- dissociative electron attachment to gas-phase Si(GeH3)F3 producing SiF3⁻ and GeH3: CCSD(T)//ωB97X-D3(BJ) (remark: not checked against measurements) thermochemical threshold energy at 0 K 1.04 eV
- gaseous [InF3]2, name: indium trifluoride dimer: binary-encounter-Bethe (BEB) theory on Hartree-Fock orbitals with an ωB97M-V threshold (remark: not checked against measurements; its ionization threshold is unsure) total electron-impact ionization cross section at 15 eV 0.0717 Å², total electron-impact ionization cross section at 20 eV 1.14 Å², total electron-impact ionization cross section at 30 eV 4.37 Å², total electron-impact ionization cross section at 50 eV 8.64 Å², total electron-impact ionization cross section at 70 eV 10.7 Å², total electron-impact ionization cross section at 100 eV 11.9 Å²
- CO2 adsorbed on the Ir(111) surface: optB88-vdW//rev-vdW-DF2 (remark: the same calculation in rev-vdW-DF2 missed its lab check) adsorption energy (negative if bound) -0.22 eV, formation energy (against H2O(g), CH4(g) and H2(g)) 1.65 eV
- wurtzite ZnO alloyed with Mg at 50% of the cation sites, (0001) film, ε_xx = ε_yy = +3%, single SQS cell (Zn24Mg24O48), single ferroelectric domain: r2SCAN (remark: not checked against measurements) piezoelectric constant e33 2.39 C/m², piezoelectric constant e31 -0.57 C/m², piezoelectric constant e15 -0.30 C/m², piezoelectric constant e31,f of a clamped film -3.24 C/m²
- dissociative electron attachment to gas-phase CF3CH2OCF2CHF2 yielding H⁻ and CHF2CF2OCHCF3, parent molecule: 1,1,2,2-tetrafluoroethyl 2,2,2-trifluoroethyl ether: B2GP-PLYP-D3(BJ)//ωB97X-D3(BJ) (remark: not checked against measurements) thermochemical threshold energy at 0 K 3.67 eV
- PhSH adsorbed on TiN(111), with a full layer of O in the places of the next N, coverage 1.08 per nm², intact: vdW-DF2 (remark: not checked against measurements; the slab relaxes otherwise than in r2SCAN+rVV10; an idealized termination) adsorption energy (negative if bound) -1.00 eV
- the aqueous cleavage of the Si-F bond of Si(OH)F2-F by water (helped by HF), 3 further explicit waters, etchant at 1 mol/L, associative path: PBE0-D3(BJ)/SMD//B3LYP-D4 (remark: this method missed its lab check) Gibbs energy barrier at 25 °C (largest rise from the reactants or any minimum reached first, even off the path) 55.2 kJ/mol, log10 of the Eyring rate per bond in s⁻¹ (25 °C, 1 mol/L of etchant) 3.1
- surface reaction CCHCHCHCCHO_ads → CCCHCHCCHO_ads + H_ads on single-crystal Mo(111): r2SCAN+rVV10//rev-vdW-DF2 (remark: not checked against measurements) reaction energy (each species adsorbed separately) -0.74 eV
- F-Si(100) surface (2×1, 1 F on each dimer atom), etch step (*Si)2(*SiF)SnF + HF(g) → (*Si)2SnF2 + *SiHF (HF breaking the Sn-Si dimer bond; Sn in place of the reacting Si atom), supercell cross-section 1.18 nm²: HSE06-D3(BJ)//r2SCAN+rVV10 (remark: r2SCAN+rVV10 missed its lab check on barriers) activation barrier (from the adsorbed state) 1.25 eV, transition-state energy (relative to the separated reactants) 0.98 eV, reverse barrier 1.37 eV
- amorphous Ga2O3, O atom (bonded to 3 Ga; 3.69 Å from the defect) (the lower in coupling of 2 such) at interstitial H (charge -1; as H on metal; nearest metals Ga at 1.5 Å, Ga at 2.9 Å, Ga at 2.9 Å, Ga at 3.0 Å and Ga at 3.3 Å): LAK on r2SCAN geometries (remark: such values missed their lab check; a learned potential made the glass; usually not the lowest form at this charge) quadrupole coupling C_Q of ¹⁷O 4.59 MHz
- CH3 overlayer on NiAl(110) with both Al and Ni exposed, cell cross-section 0.94 nm^2: rev-vdW-DF2 (remark: the surface itself rearranges; at best metastable in rev-vdW-DF2; a forced packing, past saturation) work function (12.8 per nm²) 4.35 eV, mean Bader charge per adsorbate (12.8 per nm²) -0.60 e
- InGaZnO4 in a low-density amorphous state at 5.24 g/cm³, O atom (bonded to 1 In, 1 Ga and 2 Zn; to 1 In, 1 Ga and 1 Zn without the defect; 2.79 Å from the defect) at an O vacancy (charge +2; the missing O was bonded to 1 In, 1 Ga and 1 Zn; nearest metals In at 1.8 Å, Zn at 2.1 Å, Ga at 2.5 Å, Zn at 2.8 Å and Zn at 3.1 Å): HSE06 on r2SCAN geometries (remark: such values missed their lab check; a learned potential made the glass; includes a lasting rearrangement of the glass) quadrupole coupling C_Q of ¹⁷O -2.81 MHz
- NiSi (Pnma), Ag migration by the vacancy mechanism, on Ni's site, paired with a vacancy of Ni, axes b < a < c: r2SCAN (remark: not checked against measurements) solute-vacancy binding energy (positive if they attract) 0.23 eV
- gas-phase reaction cyclo[C(CH2)CHCHCHCH] → cyclo[C(CH2)CHCCHCH] + H: RPBE//PBE0-D3(BJ) (remark: not checked against measurements) reaction enthalpy at 298 K 457.2 kJ/mol
- asymmetric 27.8° grain boundary (2 -8 7)/(-10 4 1) (Σ13) in CsCl-type IrAl: PBEsol+SOC + Landauer transport (remark: the same calculation in r2SCAN missed its lab check on pure metals' clean boundaries; a form of nearly equal energy has another resistance; may not be converged) specific resistance 7.64 fΩ m², mean electron reflection probability (incident from the (2 -8 7) grain) 69.9 %, mean electron reflection probability (incident from the (-10 4 1) grain) 70.7 %, Landauer conductance per area 0.09205 ×10¹⁵ S/m²
- gas-phase electron-impact dissociative ionization SiCl2I2 + e⁻ → I⁺ + SiCl2I + 2e⁻: B2GP-PLYP-D3(BJ)//ωB97X-D3(BJ) (remark: not checked against measurements) thermochemical threshold energy at 0 K 13.24 eV
- gas-phase reaction FeCp(SiH3)(CO)2 → Fe(SiH3)(CO)2 + Cp: a collision-limit estimate on ωB97M(2)//PBE0-D3(BJ) (remark: not checked against measurements; far from the other functionals; a ground state's spin is unsure) log10 of an upper bound on the high-pressure rate constant in s⁻¹ (200 °C) -40.5, log10 of an upper bound on the high-pressure rate constant in s⁻¹ (300 °C) -29.8, log10 of an upper bound on the high-pressure rate constant in s⁻¹ (400 °C) -22.2
- amorphous HfO2 with 6.7 OH per nm², reaction C3H9OSi* + H* → C3H10OSi at a full inhibitor layer of (dimethylamino)trimethylsilane (bound by SiMe3(NMe2) + H* → SiC3H9* + C2H7N; 2.5 per nm²), 1.19 nm² cell: transition-state theory on optB88-vdW//r2SCAN+rVV10 (remark: r2SCAN+rVV10 missed its lab check on layers' densities and losses; one patch of a glass that a learned potential made) log10 of the net rate per site in s⁻¹, ignoring competing reactions (150 °C) -7.4, log10 of the net rate per site in s⁻¹, ignoring competing reactions (250 °C) -2.5, log10 of the net rate per site in s⁻¹, ignoring competing reactions (350 °C) 0.8, log10 of the net rate per site in s⁻¹, ignoring competing reactions (450 °C) 3.1
- adlayer of cod on Al-terminated θ-CuAl2(001), 1.83 nm² cell, cod: 1,5-cyclooctadiene: rev-vdW-DF2 (remark: not checked against measurements; the surface itself rearranges; at best metastable in rev-vdW-DF2; a forced packing, past saturation) mean adsorption energy per adsorbate (negative if bound) (4.4 per nm²) 0.20 eV
- bare Cu(111), tetrakis(dimethylamido)hafnium adsorbed on a full inhibitor layer of HCOOH (bound by HCOOH → CHO2* + ½ H2; 6.7 per nm²), less one molecule per cell,, 1.48 nm² cell: optB88-vdW//r2SCAN+rVV10 (remark: not checked against measurements; the inhibitors move aside, over an unknown barrier) molecular adsorption energy (negative if bound) -1.78 eV
- second transition state in the aqueous cleavage of the Si-N bond of Si(OH)3-N(SiH3)2 (a cluster model of silicon nitride) by water (helped by NH4⁺), 3 further explicit waters, etchant at 1 mol/L, associative path; at this point: Si-N breaks and 2 H transfers: ωB97M-V/SMD//B3LYP-D4 Si-N Wiberg bond order (bond to the leaving group) 0.38, intrinsic atomic orbital charge on the central Si 1.85 e, intrinsic atomic orbital charge on the leaving N -1.10 e
- the third transition state in the aqueous cleavage of the Ge-O bond of Ge(OH)2F-OGe(OH)3 (a cluster model of GeO2) by F⁻, 3 further explicit waters, etchant at 1 mol/L, associative path; at this point: 2 H transfers: ωB97M-V/SMD//B3LYP-D4 Ge-O Wiberg bond order (bond to the leaving group) 0.42, intrinsic atomic orbital charge on the central Ge 1.73 e, intrinsic atomic orbital charge on the leaving O -0.89 e
- hexagonal cadmium selenide, interstitial O atom: HSE06 (remark: a lower state may be missing; this method missed its lab check) highest stable charge 1 e, lowest stable charge 0.00 e
- amorphous Al2O3 with 7.2 OH per nm², SnCl4 adsorbed, 1.11 nm² cell: transition-state theory on HSE06-D3(BJ)//r2SCAN+rVV10 (remark: not checked against measurements; one patch of a glass that a learned potential made; the slab has a lower form) Arrhenius activation energy of molecular desorption (250 °C) 1.53 eV, log10 of the rate constant of molecular desorption in s⁻¹ (150 °C) -0.5, log10 of the rate constant of molecular desorption in s⁻¹ (250 °C) 3.0, log10 of the rate constant of molecular desorption in s⁻¹ (350 °C) 5.3, log10 of the rate constant of molecular desorption in s⁻¹ (450 °C) 7.0
- Ge–Ge scission by HF in aqueous media (germanium modeled as the GeH(OH)2–GeH3 cluster), 3 added explicit waters, c(etchant) = 1 mol/L, along the associative path: r2SCAN-D4/SMD//B3LYP-D4 (remark: this method missed its lab check; ωB97M-V's barriers for Ge and SiGe are far above those from measured etch rates) Gibbs energy barrier at 25 °C (largest rise from the reactants or any minimum reached first) 133.4 kJ/mol, log10 of the Eyring rate per bond in s⁻¹ (25 °C, 1 mol/L of etchant) -10.6
- amorphous In-Ga-Zn oxide (In:Ga:Zn = 1:1:2), Zn atom (neighbours O at 1.87, 1.89 and 1.90 Å; nearest metal Zn at 2.70 Å; 2.41 Å from the defect) at an O vacancy (charge +2; the missing O was bonded to 1 In, 1 Ga and 2 Zn; nearest metals Zn at 2.4 Å, In at 2.4 Å, Zn at 2.6 Å, Ga at 2.8 Å and Ga at 3.6 Å): r2SCAN ΔSCF (remark: not checked against measurements; a learned potential made the glass; includes a lasting rearrangement of the glass; without the cell's charged background, about 0.2 eV higher per unit of positive charge) core-level Zn 2p binding-energy shift (relative to its element's mean in the defect-free film) 0.92 eV
- gaseous ScMe2⁺, cation of: dimethylscandium: ωB97M-V//ωB97X-D3(BJ) ground-state spin multiplicity 1
- Y-doped layered hexagonal Al0.75Sc0.25N (2.08% of cation sites, layers held flat), zero stress, one Al35Sc12YN48 special quasirandom structure (SQS): r2SCAN+rVV10 (remark: not checked against measurements) energy relative to the wurtzite phase 117.9 meV per formula unit
- MgO (Fm-3m), N on O's site, charge +2, spin 1/2, about C2v symmetry, nucleus: O with 1 N at 1.46 Å and 4 Mg at 1.98 to 2.29 Å, 1.46 Å from the atom with the most spin: DD-PBE0 on HSE06 geometries (remark: this charge is never the stable one) isotropic ¹⁷O hyperfine coupling a -15.7 MHz, axial ¹⁷O hyperfine coupling b (A∥ = a + 2b) -23.6 MHz, quadrupole coupling eQVzz/h of ¹⁷O -13.8 MHz, net spin on the atom (in its Voronoi cell) 0.117 electrons
- SiF3 on Si-terminated NiSi2(111): rev-vdW-DF2 net Bader charge on the adsorbate -0.28 e, work function change on adsorption (one adsorbate per 1.15 nm²) 0.47 eV, highest harmonic wavenumber of the adsorbate 899 cm-1
- a-Si3N4 surface bearing 4.3 NH2 groups and 4.3 NH groups per nm², tetrakis(dimethylamido)hafnium adsorbed on a full inhibitor layer of trichloro(propyl)silane (bound by Si(nPr)Cl3 + H* → SiC3H7Cl2* + HCl; 2.6 per nm²), less one molecule per cell,, simulation cell cross-section 1.16 nm²: r2SCAN+rVV10 (remark: a better pose may have been missed; one patch of a glass that a learned potential made; the slab has a lower form) shortest distance from the molecule's Hf to an inhibitor's Cl 3.64 Å, height of the precursor's Hf above the undisturbed layer's top heavy atom 2.7 Å, net Bader charge of the adsorbed molecule 0.01 e
- monolayer MoS2 with an adsorbed Ta_4 cluster, most favorable adsorption geometry found, cluster unreacted with the surface: PBEsol (remark: the same calculation in r2SCAN+rVV10 missed its lab check; a much lower form may have been missed; rests on an intact structure that is metastable against reacting with the surface) energy to split into adsorbed clusters of 2 and 2 atoms 6.59 eV